Formula & Space group & Case & Functional & Remark & top zone-centre optical mode [cm-1] \\
\hline
ordered AlP0.4As0.4Sb0.2 & R3m & - & GGA-PBEsol & without LO-TO splitting & 442 \\
B2 TiCo & - & biaxial ε∥ = +3%, (110) plane & r²SCAN & without LO-TO splitting & 243 \\
Ta3CN2 & Amm2 & - & HSE & without LO-TO splitting & 770 \\
Al3BP3As & Pmm2 & - & r²SCAN & without LO-TO splitting & 636 \\